Calculated properties

Zr<sub>5</sub>Ga<sub>2</sub>C<sub>3</sub> (R-3m, rhombohedral), (10-11) face, terminated by Zr over C, Ga, Zr and Zr and, on the other side, terminated by Ga over Zr, Zr, C, C and Zr by DFT-r2SCAN -> mean surface excess energy per unit area 2.05 J m-2, tensile surface stress averaged over both faces and all in-plane directions 1.6 N/m
Co<sub>5</sub>B<sub>16</sub> (Pmma, orthorhombic), (101) face, terminated by B over B, Co (out of CoB<sub>2</sub>), B (out of CoB) and B and, on the other side, terminated by Co (out of CoB) over 2 B (out of CoB<sub>2</sub>), B, Co and B by DFT-r2SCAN -> mean surface excess energy per unit area 2.72 J m-2, tensile surface stress averaged over both faces and all in-plane directions 1.7 N/m
La3Ni2As2N3 (I4/mmm), (101) surface, ending in N over La and N and, on the other side, ending in As over Ni by DFT-r2SCAN -> mean surface excess energy per unit area 1.24 J m-2, tensile surface stress averaged over both faces and all in-plane directions 0.0 N/m
ZnInF3 (Cmcm), (041) surface, ending in In over F, F and Zn and, on the other side, ending in F over In, Zn, F and F by r2SCAN+rVV10 -> mean surface excess energy per unit area 0.33 J m-2, tensile surface stress averaged over both faces and all in-plane directions -0.1 N/m
MgPt7Ge2 (I4/mmm), (101) surface, ending in half a plane of Pt over Mg and, on the other side, ending in half a plane of Pt over Pt and Ge by DFT-r2SCAN -> mean surface excess energy per unit area 1.72 J m-2, tensile surface stress averaged over both faces and all in-plane directions 1.2 N/m
CaPtAs (I4<sub>1</sub>md, tetragonal), (001) face, terminated by Pt over As, Ca and Pt and, on the other side, terminated by Ca over As, Pt, Ca, As, Pt, Ca, As and Pt by DFT-r2SCAN -> mean surface excess energy per unit area 1.13 J m-2, tensile surface stress averaged over both faces and all in-plane directions 0.4 N/m
Cd<sub>3</sub>ZnO<sub>4</sub> (Pmn2<sub>1</sub>, orthorhombic), (100) face, terminated by CdZnO<sub>2</sub> over O and, on the other side, terminated by O over 2 Cd by DFT-r2SCAN -> mean surface excess energy per unit area 0.98 J m-2, tensile surface stress averaged over both faces and all in-plane directions -0.4 N/m
Ti3O (P312), (10-10) surface, ending in Ti6O2 over Ti6O3 and, on the other side, ending in Ti6O over Ti6O3 by DFT-r2SCAN -> mean surface excess energy per unit area 2.31 J m-2, tensile surface stress averaged over both faces and all in-plane directions 2.2 N/m
Sc<sub>3</sub>CS<sub>2</sub> (Immm, orthorhombic), (011) face, terminated by Sc over C and, on the other side, terminated by S over Sc by DFT-r2SCAN -> mean surface excess energy per unit area 1.38 J m-2, tensile surface stress averaged over both faces and all in-plane directions 0.4 N/m
FeIr<sub>7</sub> (Fm-3m, cubic), (100) face, terminated by 4 Ir over FeIr<sub>3</sub> and, on the other side, terminated by FeIr<sub>3</sub> over 4 Ir by DFT-r2SCAN -> mean surface excess energy per unit area 3.10 J m-2, tensile surface stress averaged over both faces and all in-plane directions 3.5 N/m
CdSnAsP (R3m), (0001) surface, ending in Cd over P and, on the other side, ending in As over Sn by r2SCAN+rVV10 -> mean surface excess energy per unit area 0.46 J m-2, tensile surface stress averaged over both faces and all in-plane directions 0.1 N/m
Ti<sub>2</sub>VAl<sub>3</sub> (Cmmm, orthorhombic), (110) face, terminated by V over Al and, on the other side, terminated by Al over Ti, Al and Ti by DFT-r2SCAN -> mean surface excess energy per unit area 2.08 J m-2, tensile surface stress averaged over both faces and all in-plane directions 0.9 N/m
antiperovskite Mn<sub>3</sub>PdN, (100) face, terminated by Mn<sub>2</sub>N over MnPd and, on the other side, terminated by MnPd over Mn<sub>2</sub>N by DFT-r2SCAN -> mean surface excess energy per unit area 1.39 J m-2, tensile surface stress averaged over both faces and all in-plane directions 2.3 N/m
Mo<sub>3</sub>Se<sub>4</sub>S<sub>2</sub> (P3m1, trigonal), (0001) face, terminated by S over Mo, S and Se and, on the other side, terminated by Se over Mo, Se, Se, Mo, Se and S by r2SCAN+rVV10 -> mean surface excess energy per unit area 0.13 J m-2, work of cleavage 15.9 meV Å⁻², tensile surface stress averaged over both faces and all in-plane directions 0.0 N/m
LaPt<sub>2</sub>B (P6<sub>2</sub>22, hexagonal), (0001) face, terminated by LaPt<sub>2</sub> over B and, on the other side, terminated by B over LaPt<sub>2</sub> by DFT-r2SCAN -> mean surface excess energy per unit area 1.43 J m-2, tensile surface stress averaged over both faces and all in-plane directions 0.5 N/m
BaNi9P5 (P63/mmc), (10-11) surface, ending in Ni over 2 Ni and, on the other side, ending in P over Ni by DFT-r2SCAN -> mean surface excess energy per unit area 1.51 J m-2, tensile surface stress averaged over both faces and all in-plane directions 0.6 N/m
VCoNiRh (Pmmm, orthorhombic), (010) face, terminated by VCo over NiRh and, on the other side, terminated by NiRh over VCo by DFT-r2SCAN -> mean surface excess energy per unit area 2.70 J m-2, tensile surface stress averaged over both faces and all in-plane directions 0.9 N/m
Ru<sub>4</sub>Al<sub>13</sub> (C2/m, monoclinic), (001) face, terminated by Al over Al and 2 Ru and, on the other side, terminated by 2 Al over 4 Al by DFT-r2SCAN -> mean surface excess energy per unit area 1.68 J m-2, tensile surface stress averaged over both faces and all in-plane directions 2.3 N/m
Zn<sub>5</sub>TeSe<sub>4</sub> (R3m, rhombohedral), (01-120) face, terminated by Zn<sub>5</sub>TeSe<sub>4</sub> over Zn<sub>5</sub>TeSe<sub>4</sub> by DFT-r2SCAN -> mean surface excess energy per unit area 0.37 J m-2, tensile surface stress averaged over both faces and all in-plane directions 0.3 N/m
Zr<sub>5</sub>Sb<sub>3</sub> (Pnma, orthorhombic), (100) face, terminated by 2 Zr over Sb and, on the other side, terminated by 2 Sb over Zr by DFT-r2SCAN -> mean surface excess energy per unit area 1.30 J m-2, tensile surface stress averaged over both faces and all in-plane directions 1.8 N/m
Hf<sub>5</sub>Si<sub>3</sub>N (P6<sub>3</sub>/mcm, hexagonal), (0001) face, terminated by 2 Hf (out of Hf<sub>2</sub>N) over Hf<sub>3</sub>Si<sub>3</sub> and, on the other side, terminated by N (out of Hf<sub>2</sub>N) over Hf<sub>3</sub>Si<sub>3</sub> by DFT-r2SCAN -> mean surface excess energy per unit area 2.25 J m-2, tensile surface stress averaged over both faces and all in-plane directions 1.5 N/m
alpha-trisilicon tetranitride (P31c, trigonal), (0001) face, terminated by 3 N over 3 Si and, on the other side, terminated by 3 N over Si<sub>3</sub>N by DFT-r2SCAN -> mean surface excess energy per unit area 2.74 J m-2, filled surface-state level above E<sub>v</sub> 0.43 eV, energy of the lowest unoccupied surface state below the CBM 1.70 eV, tensile surface stress averaged over both faces and all in-plane directions -0.5 N/m; vs lab value: Si3N4 (phase not stated): mean surface energy 1.8 J/m² (clean powder)
NiCu<sub>2</sub>Zn<sub>5</sub> (I4/mmm, tetragonal), (001) face, terminated by a half-occupied layer of Zn over 2 Cu and, on the other side, terminated by a half-occupied layer of Zn over NiZn by DFT-r2SCAN -> mean surface excess energy per unit area 1.49 J m-2, tensile surface stress averaged over both faces and all in-plane directions 0.1 N/m
Li2Ca (Fd-3m), (111) surface, ending in Ca over Li and, on the other side, ending in 3 Li over Ca by DFT-r2SCAN -> mean surface excess energy per unit area 0.53 J m-2, tensile surface stress averaged over both faces and all in-plane directions 0.0 N/m
Ta<sub>5</sub>Ge<sub>3</sub> (I4/mcm, tetragonal), (110) face, terminated by 2 Ge over 2 Ta and, on the other side, terminated by 2 Ta over Ge by DFT-r2SCAN -> mean surface excess energy per unit area 2.31 J m-2, tensile surface stress averaged over both faces and all in-plane directions 3.9 N/m
BaPt4Si4 (I4/m), (110) surface, ending in Si over Pt and, on the other side, ending in Pt over Si by DFT-r2SCAN -> mean surface excess energy per unit area 1.07 J m-2, tensile surface stress averaged over both faces and all in-plane directions 3.5 N/m
Cu<sub>3</sub>VTe<sub>3</sub>Se (R3m, rhombohedral), (10-11) face, terminated by a half-occupied layer of Cu over Te and, on the other side, terminated by a half-occupied layer of Cu over 2 Te by DFT-r2SCAN -> mean surface excess energy per unit area 0.44 J m-2, energy of the lowest unoccupied surface state below the CBM 0.23 eV, tensile surface stress averaged over both faces and all in-plane directions 0.1 N/m
Sr<sub>4</sub>Ir<sub>6</sub>O<sub>19</sub> (I23, cubic), (110) face, terminated by 0.5 Sr (out of SrO<sub>2</sub>) over IrO<sub>2</sub>, 3 O, 2 Ir, 3 O, IrO<sub>2</sub>, SrO<sub>2</sub> and Ir and, on the other side, terminated by Sr<sub>0.5</sub>O<sub>2</sub> (out of SrO<sub>2</sub>) over Ir by DFT-r2SCAN -> mean surface excess energy per unit area 1.26 J m-2, tensile surface stress averaged over both faces and all in-plane directions 0.4 N/m
YMn3Al4O12 (Im-3), (211)-oriented surface, top layer O, then YAl (out of YMnAl2), O, O and O and, on the other side, top layer O, then MnAl (out of YMnAl2) and O by r2SCAN+U -> mean surface excess energy per unit area 1.85 J m-2, filled surface-state level above E<sub>v</sub> 0.73 eV, energy of the lowest unoccupied surface state below the CBM 0.62 eV, tensile surface stress averaged over both faces and all in-plane directions 0.3 N/m
YbMn<sub>4</sub>Al<sub>8</sub> (I4/mmm, tetragonal), (110) face, terminated by 2 Mn over 2 Al and, on the other side, terminated by 2 Al over 2 Al and YbMn<sub>2</sub> by DFT-r2SCAN -> mean surface excess energy per unit area 1.73 J m-2, tensile surface stress averaged over both faces and all in-plane directions 0.7 N/m
Ga<sub>2</sub>VO<sub>4</sub> (Imma, orthorhombic), (001) face, terminated by 2 O over 2 V and, on the other side, terminated by Ga over Ga<sub>2</sub>O<sub>4</sub> by DFT-r2SCAN -> mean surface excess energy per unit area 0.96 J m-2, tensile surface stress averaged over both faces and all in-plane directions 1.3 N/m
La4Pd3Ga (Pmm2), (010) surface, ending in La2Pd2 over La2PdGa and, on the other side, ending in La2PdGa over La2Pd2 by DFT-r2SCAN -> mean surface excess energy per unit area 0.97 J m-2, tensile surface stress averaged over both faces and all in-plane directions 1.0 N/m